First-principles data

[HSE06] W4Cr9 in #166 (remark: doubtful: the reference from which the result counts may be unsound): energy of formation = 0.89 eV/atom
[PET-OMat-S (machine-learned potential)] Y4HfZr3O14 in R-3m, +3% biaxial strain in the (0001) plane: energy relative to the unstrained cell = 20.71 meV/atom, mean in-plane stress, positive in tension = 7.899 GPa
[rMS-RPBEl] CrNbO3 in #148 (remark: doubtful: it includes the strain energy of another functional's geometry): energy of formation = -1.96 eV/atom
[r2SCAN+rVV10] MoSnS2Se2 in #12: bulk modulus = 39 GPa